Crystal	Symmetry	Case	Functional	Remark	Result
gaseous CoH(PF3)4	-	10 Pa in 100 Pa of N2	unimolecular rate theory on ωB97M-V//PBE0-D3(BJ)	this method missed its lab check on main-group rates	log10 of an upper bound on the total one-step unimolecular decomposition rate in s⁻¹ at 200 °C -0.3
ordered AlSb0.125As0.875	F-43m, No. 216	magnesium in an interstitial position, chemically ordered alloy, elemental reservoirs (Δμi = 0 for all species)	r2SCAN with HSE06 band edges	a lower state may be missing; not checked against measurements	defect formation energy with EF halfway between the VBM and CBM 0.98 eV; most stable charge state with the Fermi level at midgap 2 e
amorphous In-Ga-Zn oxide (In:Ga:Zn = 2:1:2)	-	Zn atom (neighbours O at 1.92, 1.96, 2.04 and 2.04 Å; nearest metal Ga at 2.89 Å; 2.39 Å from the defect) at an O vacancy (charge +2; the missing O was bonded to 2 In, 1 Ga and 1 Zn; nearest metals Ga at 2.1 Å, Zn at 2.4 Å, In at 2.4 Å, In at 2.7 Å and Ga at 3.0 Å)	r²SCAN	not checked against measurements; a learned potential made the glass; includes a lasting rearrangement of the glass; without the cell's charged background, about 0.2 eV higher per unit of positive charge; with the core hole its sign may differ	initial-state contribution to the Zn 1s binding energy shift from the average over Zn atoms in the defect-free film 0.38 eV; Zn 1s BE shift (initial state only, same atom, defective minus pristine) 0.69 eV
Pd_1 on monolayer WSe2	-	-	HSE06//r2SCAN+rVV10	the same calculation in r2SCAN+rVV10 missed its lab check on barriers	Ed (hopping, easiest direction) 0.229 eV
α-cristobalite SiO2(101) with 4.9 Q3 silanols (single Si-OH) per nm²	-	reaction O-Co(C5H5)* + NH3 → O-Co(NH2)* + CpH (co-reactant's ligand exchange; following O-H* + CoCp2 → O-Co(C5H5)* + CpH; the grafted Co is bonded to one O and one OH of the surface), periodic surface cell, 1.63 nm²	rev-vdW-DF2//r2SCAN+rVV10	not checked against measurements; its electronic state is in doubt; the reference surface isn't in its lowest form	adsorption energy of the reactant before it reacts (negative values mean binding) -1.43 eV; energy of the separated products relative to the separated reactants 1.46 eV; reaction energy at the most stable site found, from separated reactants to separated products 1.13 eV; E_rxn with the gaseous product still adsorbed, relative to the separated reactants -0.08 eV
the reaction H2* → 2 H* on Si-terminated Mo5Si3(110)	-	-	harmonic transition-state theory on rev-vdW-DF2	this method missed its lab check on barriers; the path may rise further; probably too high; only an estimate, as no saddle converged	log10 of the forward rate coefficient in s⁻¹ at 200 °C 10.6; log10 of the forward rate coefficient in s⁻¹ at 300 °C 10.9; log10 of the forward rate coefficient in s⁻¹ at 400 °C 11.1; log10 of the reverse rate coefficient in s⁻¹ per surface site at 300 °C, for unit coverages of the reacting species 5.6; log10 of the reactive uptake coefficient per gas-surface collision at T = 300 °C -0.6
HCO(ads) → CH(ads) + O(ads) on Al/Cu-terminated η2-CuAl(001) in the b < c < a axis setting	-	-	harmonic transition-state theory on r2SCAN+rVV10//rev-vdW-DF2	the same calculation in rev-vdW-DF2 missed its lab check on barriers	log10 of the forward rate coefficient in s⁻¹ at 200 °C 5.9; log10 of the forward rate coefficient in s⁻¹ at 300 °C 7.1; log10 of the forward rate coefficient in s⁻¹ at 400 °C 7.9; log10 of the reverse rate coefficient in s⁻¹ per surface site at 300 °C, for unit coverages of the reacting species -1.8
amorphous oxide of In and Ga in the atomic ratio 3:1	-	O atom (bonded to 3 In; to 4 In without the defect; 2.73 Å from the defect) at an O vacancy with one H 3.2 Å away (charge -1; as H on metal; the missing O was bonded to 4 In; the metals nearest to the vacant site are In at 1.8 Å, In at 1.8 Å, In at 2.4 Å, In at 3.8 Å and In at 3.8 Å)	HSE06 on r2SCAN geometries	such values missed their lab check; a learned potential made the glass; metals trap two of the electrons, and in HSE06 such forms are almost never as stable as charge +1	¹⁷O NMR quadrupolar coupling parameter C_Q 5.24 MHz